Calculated properties

crystal & symmetry & functional & shear modulus [GPa] & Young's modulus E [GPa] \\
\hline
tetragonal Au₄Ta₃Sc₃ & P4/mmm, no. 123 & DFT-PBEsol & 48 & 129 \\
rhombohedral TaMg₂N₂ & R-3m, no. 166 & r2SCAN+rVV10 & 79 & 201 \\